DFT results

a dielectric-dependent hybrid+SOC gives β-Al0.75In0.25GaO3/β-Al0.5In0.25Ga1.25O3, coherently strained to (−201)-oriented β-Ga2O3 an electron barrier from the first layer into the second of -0.241 eV, a calculated first layer's gap of 5.527 eV and a calculated second layer's gap of 5.183 eV. a dielectric-dependent hybrid+SOC gives LaAl0.5Sc0.5O3/PbTiO3, coherently strained to (001)-oriented SrTiO3 (remark: this method failed a lab check: barrier for electrons) an electron barrier from the first layer into the second of -2.780 eV. HSE06+SOC gives SiGe (Ge fraction 0.65625)/SiGe (Ge fraction 0.8125), coherently strained to (110)-oriented Si0.25Ge0.75 an electron barrier from the first layer into the second of 0.087 eV, a hole barrier from the first layer into the second of -0.129 eV, a calculated first layer's gap of 0.955 eV and a calculated second layer's gap of 0.914 eV. HSE06+SOC predicts that In0.0625Al0.9375As0.6875P0.3125/Al0.375Ga0.625As on GaAs(001) has an electron barrier from the first layer into the second of 0.278 eV, a hole barrier from the first layer into the second of -0.425 eV, a calculated first layer's gap of 1.959 eV and a calculated second layer's gap of 1.812 eV. HSE06+SOC predicts that InGaAs (In fraction 0.125)/GaPSb (Sb fraction 0.4375), coherently strained to (001)-oriented GaAs has an electron barrier from the first layer into the second of 0.505 eV, a hole barrier from the first layer into the second of -0.250 eV, a calculated first layer's gap of 1.089 eV and a calculated second layer's gap of 1.343 eV. HSE06+SOC gives InGaP (In fraction 0.9375)/InAlP (In fraction 0.8125), coherently strained to (001)-oriented InP an electron barrier from the first layer into the second of 0.251 eV, a hole barrier from the first layer into the second of 0.059 eV, a calculated first layer's gap of 1.365 eV and a calculated second layer's gap of 1.676 eV. HSE06+SOC gives AlGaP (Al fraction 0.6875)/GaP, coherently strained to (001)-oriented GaP an electron barrier from the first layer into the second of 0.420 eV, a hole barrier from the first layer into the second of -0.404 eV, a calculated first layer's gap of 2.203 eV and a calculated second layer's gap of 2.218 eV. HSE06+SOC predicts that In0.1875Al0.8125As0.875Sb0.125/In0.375Al0.5625Ga0.0625As, coherently strained to (001)-oriented InP has an electron barrier from the first layer into the second of -0.240 eV, a hole barrier from the first layer into the second of 0.043 eV, a calculated first layer's gap of 1.677 eV and a calculated second layer's gap of 1.480 eV. HSE06+SOC predicts that In0.1875Ga0.8125As0.625P0.375/AlGaAs (Al fraction 0.1875), coherently strained to (001)-oriented GaAs has an electron barrier from the first layer into the second of 0.102 eV, a hole barrier from the first layer into the second of -0.029 eV, a calculated first layer's gap of 1.461 eV and a calculated second layer's gap of 1.534 eV. a dielectric-dependent hybrid+SOC predicts that SrSn0.75Ge0.25O3/CaTiO3 on SrTiO3(001) (remark: this method failed a lab check: barrier for electrons) has an electron barrier from the first layer into the second of 0.290 eV. a dielectric-dependent hybrid+SOC predicts that Ba0.5Sr0.5Zr0.5Sn0.5O3/Ba0.5Pb0.5Zr0.5Hf0.5O3, coherently strained to (001)-oriented Ba0.5Pb0.5Zr0.5Hf0.5O3 (remark: this method failed a lab check: barrier for electrons) has an electron barrier from the first layer into the second of -1.148 eV. a dielectric-dependent hybrid+SOC gives β-Ga2O3/β-Al0.75In0.25GaO3, coherently strained to (−201)-oriented β-Ga2O3 an electron barrier from the first layer into the second of 0.544 eV, a calculated first layer's gap of 5.050 eV and a calculated second layer's gap of 5.527 eV. HSE06+SOC predicts that ZnCdSe (Zn fraction 0.5625)/ZnSe, coherently strained to (001)-oriented GaAs has an electron barrier from the first layer into the second of 0.454 eV, a hole barrier from the first layer into the second of 0.102 eV, a calculated first layer's gap of 1.763 eV and a calculated second layer's gap of 2.318 eV. HSE06+SOC predicts that In0.375Al0.125Ga0.5P/AlGaAs (Al fraction 0.6875), coherently strained to (001)-oriented GaAs has an electron barrier from the first layer into the second of -0.005 eV, a hole barrier from the first layer into the second of -0.145 eV, a calculated first layer's gap of 2.104 eV and a calculated second layer's gap of 1.954 eV. HSE06+SOC gives In0.875Al0.125As0.3125P0.6875/InAlAs (In fraction 0.4375), coherently strained to (001)-oriented In0.375Al0.625As an electron barrier from the first layer into the second of 0.316 eV, a hole barrier from the first layer into the second of -0.013 eV, a calculated first layer's gap of 1.300 eV and a calculated second layer's gap of 1.603 eV. HSE06+SOC predicts that ZnSe0.5Te0.5/Hg0.5625Zn0.4375Se on MgS0.1875Se0.8125(001) has an electron barrier from the first layer into the second of -1.427 eV, a hole barrier from the first layer into the second of 0.174 eV, a calculated first layer's gap of 1.942 eV and a calculated second layer's gap of 0.689 eV. HSE06+SOC gives HgMgTe (Hg fraction 0.3125)/Hg0.625Cd0.375Se0.25Te0.75, coherently strained to (001)-oriented MgTe an electron barrier from the first layer into the second of -1.017 eV, a hole barrier from the first layer into the second of -0.460 eV, a calculated first layer's gap of 1.613 eV and a calculated second layer's gap of 0.135 eV. HSE06+SOC gives Si0.3125Ge0.625Sn0.0625/Ge, coherently strained to (001)-oriented Ge an electron barrier from the first layer into the second of 0.031 eV, a hole barrier from the first layer into the second of -0.128 eV, a calculated first layer's gap of 0.813 eV and a calculated second layer's gap of 0.716 eV. a dielectric-dependent hybrid+SOC gives PbTiO3/K0.5Ag0.5NbO3, coherently strained to (001)-oriented SrTiO3 (remark: this method failed a lab check: barrier for electrons) an electron barrier from the first layer into the second of -0.487 eV. a dielectric-dependent hybrid+SOC gives LaScO3/PbZr0.5Ti0.5O3, coherently strained to (001)-oriented KTaO3 (remark: this method failed a lab check: barrier for electrons) an electron barrier from the first layer into the second of -2.143 eV. a dielectric-dependent hybrid+SOC predicts that BiSc0.5Lu0.5O3/PbTiO3, coherently strained to (001)-oriented PrScO3 (remark: this method failed a lab check: barrier for electrons) has an electron barrier from the first layer into the second of -0.963 eV. HSE06+SOC gives AlGaP (Al fraction 0.125)/AlP, coherently strained to (001)-oriented AlP0.9375Sb0.0625 an electron barrier from the first layer into the second of -0.442 eV, a hole barrier from the first layer into the second of 0.554 eV, a calculated first layer's gap of 2.060 eV and a calculated second layer's gap of 2.173 eV. HSE06+SOC gives AlGaSb (Al fraction 0.75)/InAsSb (Sb fraction 0.625), coherently strained to (001)-oriented In0.3125Al0.6875Sb (remark: a layer has next to no gap) an electron barrier from the first layer into the second of -1.024 eV, a hole barrier from the first layer into the second of -0.167 eV, a calculated first layer's gap of 1.167 eV and a calculated second layer's gap of -0.024 eV. a dielectric-dependent hybrid+SOC gives PbZr0.25Ti0.75O3/SrSn0.75Ti0.25O3, coherently strained to (001)-oriented SrTiO3 (remark: this method failed a lab check: barrier for electrons) an electron barrier from the first layer into the second of 1.422 eV.